With r2SCAN, against HSE06's band edges, we obtain for Sb on the Te site (SbTe) in Te2O5 (ditellurium pentoxide) (space group P21) an ionisation energy of the defect's deepest level with respect to the closer band edge of 0.87 eV, a defect acceptor level above the valence band edge of 0.87 eV, a classical energy barrier to non-radiative capture at the defect of 0.21 eV and an acceptor PL peak energy of 1.02 eV.